Computed values

Formula & Case & Method & Remark & Result \\
\hline
CHCC(ads) on Si-terminated MoSi$_{2}$(112), tetragonal phase & - & optB88-vdW//rev-vdW-DF2 & the same calculation in rev-vdW-DF2 missed its lab check & formation energy (against CH4(g) and H2(g)) 3.99 eV \\
Si(100) 2×1 with both atoms of every dimer bearing one H & etch step (*O)2(*SiH)SiH + HCl(g) → (*O)2SiHCl + *SiH2 (HCl breaking the Si-Si dimer bond; O inserted in two of its back bonds), cell area 1.18 nm² & transition-state theory on HSE06-D3(BJ)//r2SCAN+rVV10 & r2SCAN+rVV10 missed its lab check on barriers & log10 of the rate of crossing the barrier in s⁻¹ (from the gas at 1 Torr, per free site, 25 °C) -16.1; log10 of the rate of crossing the barrier in s⁻¹ (from the gas at 1 Torr, per free site, 250 °C) -7.9; log10 of the rate of crossing the barrier in s⁻¹ (from the gas at 1 Torr, per free site, 600 °C) -3.4; log10 of the rate constant of crossing the barrier in s⁻¹ (from the adsorbed state, 25 °C) -9.5 \\
clean (10$\bar{1}$0) surface of wurtzite ZnO & N atom (in C2H6N; bonded to 2 C, and to Zn of the surface) of the adsorbed product of the step Hf(NMe2)4 → Hf(NMe2)3* + NMe2*, adsorbed at a surface density of 0.75 × 10¹⁴ per cm² & PBEsol ΔSCF on r2SCAN+rVV10 geometries & its lab check passed, but had no case like this; the product may have lower forms & core-level N 1s binding energy (from the vacuum level of the adsorbate-free surface, calibrated to one measured line) 402.52 eV \\
the gas-phase ligand exchange RuF5 + Al(CH3)3 → Ru(CH3)F4 + Al(CH3)2F & - & r2SCAN-D4//ωB97X-D3(BJ) & not checked against measurements & reaction enthalpy at 298 K -272.4 kJ/mol \\
substitutional F at the O site in amorphous InGaZnO$_{4}$ quenched at 3 K/ps & original site bonds O–Ga 1.82 Å, O–Zn 1.91 Å, O–In 2.07 Å, E$_{F}$ = E$_{CBM}$, chemical potentials from ½F$_{2}$ and ½O$_{2}$ & HISS & a learned potential made the glass; not checked against measurements; one site in one model; the ion has left its site, so it's more like an interstitial near a neutral vacancy; includes a lasting rearrangement of the glass & formation energy (charge -1) 0.62 eV \\
sixth intermediate in the aqueous cleavage of the Si-N bond of Si(NH2)2F-NHSiH3 (a cluster model of silicon nitride) by H2SO4 & 3 further explicit waters, etchant at 1 mol/L, its parts already together, associative path; at this point: adduct & ωB97M-V/SMD//B3LYP-D4 & - & Si-N Wiberg bond order (bond to the leaving group) 0.47; intrinsic atomic orbital charge on the central Si 1.81 e; intrinsic atomic orbital charge on the leaving N -0.93 e \\
free-standing monolayer 1H-MoS$_{2}$ with three empty S columns encircling one ring and one adsorbed Mo atom & - & RPBE on r2SCAN+rVV10 geometries & not checked against measurements; leaving the opening costs more & barrier to pass through the sheet from where it lands 2.07 eV \\
ZrO$_{2}$ in the tetragonal P42/nmc structure with In replacing 6.25% of the cations, charge-balanced by vacancies on 1.56% of the O sites & epitaxially strained to the (111) plane of the polar phase at 0% biaxial strain, in its own lowest-energy orientation, single Zr$_{30}$In$_{2}$O$_{63}$ SQS & r2SCAN+rVV10 & - & volume per cation site 33.72 Å³; mean in-plane stress (positive if tensile) 0.7 GPa \\
NaCl-type GaN with In substituting 8.33% of the cations & zero external stress, random alloy modelled by one Ga$_{44}$In$_{4}$N$_{48}$ SQS & r2SCAN+rVV10 & this method missed its lab check & energy relative to the wurtzite phase 857.2 meV per formula unit \\
α-cristobalite SiO$_{2}$(101) terminated by 4.9 non-geminal single silanol groups per nm² & reaction O-Hf(C5H5)(NMe2)2* + NH3 → O-Hf(C5H5)(NH2)(NMe2)* + HNMe2 (co-reactant's ligand exchange; following O-H* + HfCp(NMe2)3 → O-Hf(C5H5)(NMe2)2* + HNMe2; the grafted Hf is bonded to one O of the surface), surface supercell of 1.63 nm² & transition-state theory on RPBE//r2SCAN+rVV10 & r2SCAN+rVV10 missed its lab check on barriers; a higher saddle may lie on the way; a lower path may exist & log10 of the rate constant of crossing the barrier in s⁻¹ (from the adsorbed state, 300 °C) -0.9; log10 of the rate constant of crossing the barrier in s⁻¹ (from the adsorbed state, 400 °C) 1.1 \\
β-Si$_{3}$N$_{4}$(0001) with 6.0 OH/nm² and 6.0 NH/nm² & reaction O-H* + Hf(NMe2)4 → O-Hf(NMe2)3* + HNMe2 (Hf(NMe2)4 = tetrakis(dimethylamido)hafnium) at a full inhibitor layer of bis(dimethylamino)dimethylsilane (bound by SiMe2(NMe2)2 + H* → SiC4H12N* + C2H7N; 2.0 per nm²), less one molecule per cell,, supercell area of 1.50 nm² & HSE06-D3(BJ)//r2SCAN+rVV10 & not checked against measurements; the slab has a lower form & reaction energy (from the separated reactants to the adsorbed products) -1.75 eV \\
solid In(CH2SiMe3)3 (CH2SiMe3 has SMILES C[Si](C)(C)[CH2-]) & molecular solid, P$\bar{1}$, 2 f.u. per primitive cell & rev-vdW-DF2 & this method missed its lab check on differences between like compounds & change in zero-point energy on sublimation -5.7 kJ/mol \\